Computed values

ordered W0.5Mo0.5S2 (P-6m2, no. 187), +1.2% biaxial strain in the (0001) plane; PBE+D3(BJ); volume: 17.7 A^3/atom
ordered InP0.25As0.75 (R3m, no. 160); MACE-MPA-0 (machine-learned potential); volume: 28.9 A^3/atom